First-principles data

* NZP-type SrTi$_{4}$(PO$_{4}$)$_{6}$: r²SCAN centre wavenumber of the strongest Raman band 1000 cm^-1, % of total integrated Raman intensity in the dominant peak 12, scattering efficiency of the strongest Raman line 170 ×10⁻⁹ per cm per sr, total Raman efficiency S$_{tot}$ 1400 ×10⁻⁹ per cm per sr, mean ε$_{∞}$ 3.57
* hexagonal BaSb in P$\bar{6}$m2: r²SCAN+rVV10 and r²SCAN centre wavenumber of the strongest Raman band 117 cm^-1, % of total integrated Raman intensity in the dominant peak 100, scattering efficiency of the strongest Raman line 1e+06 ×10⁻⁹ per cm per sr, total Raman efficiency S$_{tot}$ 1e+06 ×10⁻⁹ per cm per sr, mean ε$_{∞}$ 10.13
* orthorhombic Y$_{3}$GaS$_{6}$ in Cmc2$_{1}$: r²SCAN centre wavenumber of the strongest Raman band 255 cm^-1, % of total integrated Raman intensity in the dominant peak 7, scattering efficiency of the strongest Raman line 130 ×10⁻⁹ per cm per sr, total Raman efficiency S$_{tot}$ 1800 ×10⁻⁹ per cm per sr, mean ε$_{∞}$ 5.94
* rhombohedral ordered Ba$_{1.5}$Sr$_{0.5}$YSbO$_{6}$ in R3: r²SCAN centre wavenumber of the strongest Raman band 756 cm^-1, % of total integrated Raman intensity in the dominant peak 37, scattering efficiency of the strongest Raman line 74 ×10⁻⁹ per cm per sr, total Raman efficiency S$_{tot}$ 200 ×10⁻⁹ per cm per sr, mean ε$_{∞}$ 3.90
* monoclinic InNb$_{3}$O$_{9}$ in P2$_{1}$: r²SCAN centre wavenumber of the strongest Raman band 57 cm^-1, % of total integrated Raman intensity in the dominant peak 14, scattering efficiency of the strongest Raman line 650 ×10⁻⁹ per cm per sr, total Raman efficiency S$_{tot}$ 4600 ×10⁻⁹ per cm per sr, mean ε$_{∞}$ 5.41
* chalcopyrite ZnSnP$_{2}$: r²SCAN centre wavenumber of the strongest Raman band 305 cm^-1, % of total integrated Raman intensity in the dominant peak 62, scattering efficiency of the strongest Raman line 8900 ×10⁻⁹ per cm per sr, total Raman efficiency S$_{tot}$ 14000 ×10⁻⁹ per cm per sr, mean ε$_{∞}$ 10.56; vs experiment: electronic permittivity 8.08 (chalcopyrite, 300 K)
* trigonal Cs$_{4}$Au$_{6}$S$_{5}$ in P31m: r²SCAN+rVV10 and r²SCAN centre wavenumber of the strongest Raman band 133 cm^-1, % of total integrated Raman intensity in the dominant peak 15, scattering efficiency of the strongest Raman line 120 ×10⁻⁹ per cm per sr, total Raman efficiency S$_{tot}$ 790 ×10⁻⁹ per cm per sr, mean ε$_{∞}$ 4.40
* orthorhombic Y$_{2}$ScSbO$_{7}$ in Imma: r²SCAN centre wavenumber of the strongest Raman band 763 cm^-1, % of total integrated Raman intensity in the dominant peak 27, scattering efficiency of the strongest Raman line 120 ×10⁻⁹ per cm per sr, total Raman efficiency S$_{tot}$ 440 ×10⁻⁹ per cm per sr, mean ε$_{∞}$ 4.06